- bulk InP (F-43m) in which 3.12% of the indium sites are occupied by yttrium (impurity density 6.1×10²⁰ cm⁻³), periodic dopant array, charge state q = 0, cell fixed to the undoped r2SCAN+rVV10 lattice, no SOC: LAK on r2SCAN geometries (remark: not checked against measurements) centre of the Y d level in the conduction band measured from the top of the valence band 2.77 eV, E_bottom(Y d level in CB) − E_V 2.60 eV, E_max(Y d level in CB) − E_v 3.00 eV, Y d-level occupancy (level in the CB) 0.0 %, Y-projected weight of the Y d resonance in the conduction band 36 %